When an O atom (neighbours Ga at 1.84 Å (which has 4 O), Ga at 1.86 Å (4 O), In at 2.18 Å (5 O)) in amorphous InGaZnO4 (cooled at 270 K/ps) (defect-free, quenched sample 4, 1 eV broadening, energy scale calibrated to ZnO's measured peak) is calculated with r²SCAN with a full core hole (remark: such values missed their lab check; a learned potential made the glass), the oxygen K-edge XAS onset (0.25 Mb cross-section threshold) is 532.50 eV, the center of gravity of the O K-edge absorption from 528 to 548 eV is 538.50 eV, the photon energy of the 1st of 2 absorption maxima at the oxygen K edge is 533.9 eV and the O K-edge NEXAFS peak energy (2nd peak out of 2) is 536.2 eV.